With r2SCAN, we obtain for O_N in orthorhombic Ga₄NPAs₂ [Pmm2] (1 in every 4 substituted) a DOS near EF (about ±0.4 eV) of 0.086 states/eV per atom.
Calculations on tetragonal CaPt₂B₂C [I4/mmm] with PBEsol yield a DOS near EF (about ±0.4 eV) of 0.167 states/eV per atom.
Calculations on Pd_Ru in tetragonal YRuSi [P4/nmm] (1 in every 8 substituted) with LDA yield a DOS near EF (about ±0.4 eV) of 0.625 states/eV per atom.
Calculations on Ag substituting for Ir in fcc Ir [Fm-3m] (6.25% Ag) with HSE06 yield a DOS near EF (about ±0.4 eV) of 0.664 states/eV per atom.